{"compound": "stannic oxide", "space_group": "P6₂22, hexagonal", "method": "B3LYP", "computed bandgap energy [eV]": 3.88, "experimental value": "SnO2 (rutile, P42/mnm): band gap 3.59 eV (direct forbidden)"}